Calculated properties

With r2SCAN on HSE06 geometries, we obtain for a complex of As substituting for N and Fe substituting for Ga in wurtzite GaN in P6₃mc (charge +2, spin 5/2, about Cs symmetry, nucleus: Ga with 4 N at 1.91 to 1.98 Å, 2.78 Å from the atom with the most spin) (remark: a state with opposed spins is lower; not HSE06's ground state; not a gapped ground state in this method; the sign means little, as η is near 1) a C_Q(⁶⁹Ga) of -17.7 MHz.